First-principles data

CH₂NH₂_ads → CHNH₂_ads + H_ads on aluminum-terminated Al₃Ti(110) by harmonic transition-state theory on RPBE//rev-vdW-DF2 -> lg(k_fwd/s⁻¹) at 200 °C 0.9, lg(k_fwd/s⁻¹) at 300 °C 3.0, lg(k_fwd/s⁻¹) at 400 °C 4.4, log10 of the reverse rate coefficient in s⁻¹ per surface site at 300 °C, for unit coverages of the reacting species 10.9
the reaction CHNH* → CH* + NH* on Si-terminated Mo3Si(110) by harmonic transition-state theory on optB88-vdW//rev-vdW-DF2 (remark: the same calculation in rev-vdW-DF2 missed its lab check on barriers) -> lg(k_fwd/s⁻¹) at 200 °C 4.0, lg(k_fwd/s⁻¹) at 300 °C 5.6, lg(k_fwd/s⁻¹) at 400 °C 6.8, log10 of the reverse rate coefficient in s⁻¹ per surface site at 300 °C, for unit coverages of the reacting species 1.6